Y4CuAg3Sn2 (Cm) by SevenNet-0 (machine-learned potential) (remark: doubtful: the cell and its end members may not have kept one structure) → energy of mixing from Y2Cu2Sn and Y2Ag2Sn in the Cmmm structure 10.89 meV/atom